compound; space group; theory; mass per unit volume [g/cc]; formation energy ΔEcp relative to the most competing phases [meV per atom]; crystal binding energy relative to isolated atoms [eV per atom]; experiment
Ca(ClO₂)₂ (calcium chlorite); C2/m; r²SCAN+rVV10; 2.58; 321; 3.24; Ca(ClO2)2 (phase not stated): density 2.71 g/cm³ (298 K)